Calculated properties

## tetragonal Ru2YbP2 in I4/mmm, #139
PET-OMat-S (machine-learned potential) results
lowest optical phonon at the zone centre (negative if imaginary): 101.1 cm⁻¹

## trigonal GaSiO3 in P-31m, #162
DFT-PBEsol results
lowest optical phonon at the zone centre (negative if imaginary): 128.7 cm⁻¹

## MgCaO2 in R-3m, on the lattice of MgCdO2
LDA+U results
lowest optical phonon at the zone centre (negative if imaginary): 227.1 cm⁻¹
mean electronic relative permittivity: 3.633
long-wavelength refractive index (mean over directions): 1.906
birefringence (extraordinary less ordinary index): 0.005

## trigonal TlCdKCl6 in P312, #149
DFT-PBEsol results
lowest optical phonon at the zone centre (negative if imaginary): 45.08 cm⁻¹
mean electronic relative permittivity: 3.132
long-wavelength refractive index (mean over directions): 1.770

## tetragonal PdPt3 in I4/mmm, #139, (001) biaxial strain, ε = +1.5%
EAM (force field) results
lowest optical phonon at the zone centre (negative if imaginary): 102.4 cm⁻¹

## tetragonal ZnSr2 in I4/mcm, #140
PET-MAD-S 1.6 (machine-learned potential) results
lowest optical phonon at the zone centre (negative if imaginary): 51.98 cm⁻¹

## rhombohedral GaInPAs in R3m, #160, -4.5% biaxial strain parallel to (0001), zero out-of-plane strain
DFT-PBEsol results
lowest optical phonon at the zone centre (negative if imaginary): 33.82 cm⁻¹

## tetragonal GaAuTe2 in I-42d, #122
PBEsol+SOC results
lowest optical phonon at the zone centre (negative if imaginary): 26.58 cm⁻¹

## trigonal MoSnS3Te in P3m1, #156
rVV10 results
lowest optical phonon at the zone centre (negative if imaginary): 19.52 cm⁻¹

## trigonal Pd2LaBaP2 in P-3m1, #164, at a pressure of 1.5 GPa
DFT-r2SCAN results
lowest optical phonon at the zone centre (negative if imaginary): 71.52 cm⁻¹

## monoclinic AlInPSb in P2_1/m, #11
PET-OMat-S (machine-learned potential) results
lowest optical phonon at the zone centre (negative if imaginary): 30.19 cm⁻¹

## tetragonal GaFeCo2 in P4/mmm, #123
DFT-r2SCAN results
lowest optical phonon at the zone centre (negative if imaginary): 146.0 cm⁻¹

## rhombohedral Sn2PdBa in R-3m, #166
GAM results
lowest optical phonon at the zone centre (negative if imaginary): 54.75 cm⁻¹

## rhombohedral GaIn3P3As in R3m, #160
DFT-PBEsol results
lowest optical phonon at the zone centre (negative if imaginary): 38.81 cm⁻¹

## rhombohedral BiAuS2 in R-3m, #166, (0001) biaxial strain, ε = -0.75%
N12 results
lowest optical phonon at the zone centre (negative if imaginary): 39.82 cm⁻¹
mean electronic relative permittivity: 8.832
long-wavelength refractive index (mean over directions): 2.972

## orthorhombic TaPb2ScO6 in Amm2, #38
PET-MAD-S 1.6+D3(BJ) (machine-learned potential) results
lowest optical phonon at the zone centre (negative if imaginary): 45.39 cm⁻¹
mean lattice thermal conductivity at 300 K: 1.986 W/(m K)
mean lattice thermal conductivity at 300 K with a single isotope of each element: 1.987 W/(m K)

## tetragonal Mn3Sr2As2O2 in I-4m2, #119
MACE-MPA-0 (machine-learned potential) results
lowest optical phonon at the zone centre (negative if imaginary): 80.17 cm⁻¹

## wurtzite BeO in P63mc
r²SCAN+D3(BJ)-ATM results
lowest optical phonon at the zone centre (negative if imaginary): 340.4 cm⁻¹
mean electronic relative permittivity: 2.946
long-wavelength refractive index (mean over directions): 1.716
birefringence (extraordinary less ordinary index): 0.016
experiment: electronic permittivity = 2.95 (wurtzite), refractive index = 1.719 (bromellite (wurtzite type), at 589 nm), size of the birefringence = 0.015 (bromellite, at 589 nm)

## tetragonal Cu2RhTi in P4/mmm, #123
HISS results
lowest optical phonon at the zone centre (negative if imaginary): 160.0 cm⁻¹

## WMoPtAl in F-43m
MACE-MPA-0 (machine-learned potential) results
lowest optical phonon at the zone centre (negative if imaginary): 97.04 cm⁻¹

## trigonal HgMn2Mg3S6 in P3m1, #156
DFT-r2SCAN results
remark: not the ground state
lowest optical phonon at the zone centre (negative if imaginary): 25.03 cm⁻¹

## L12 TiAl3 in Pm-3m, +0.5% uniaxial strain along [110]
HSE12s results
lowest optical phonon at the zone centre (negative if imaginary): 269.5 cm⁻¹

## orthorhombic PNO in I2_12_12_1, #24
DFT-PBEsol results
lowest optical phonon at the zone centre (negative if imaginary): 215.5 cm⁻¹
mean electronic relative permittivity: 3.233
long-wavelength refractive index (mean over directions): 1.798

## YFI2 in P63/mmc, +1.5% biaxial strain in the (11-20) plane
r²SCAN+D3(BJ) results
lowest optical phonon at the zone centre (negative if imaginary): 12.46 cm⁻¹